DFT results

With GGA-PBE, we obtain for VWN2 (P-6m2) a lattice constant a of 2.833 Å and a lattice constant c of 5.508 Å. Calculations on the (010) facet of orthorhombic GaIn₂AsSb₂ (Imm2) (t_film = 5.7 Å) with PET-MAD-S 1.6 (machine-learned potential) yield a surface energy of 0.28 J/m2.